At the ωB97M(2)//PBE0-D3(BJ) level, the gas-phase reaction HfCp2(OiPr)2 → HfCp2H(OiPr) + Me2CO (remark: not checked against measurements) shows a one-step enthalpy of the transition state relative to the reactants at 298 K of 209.8 kJ/mol.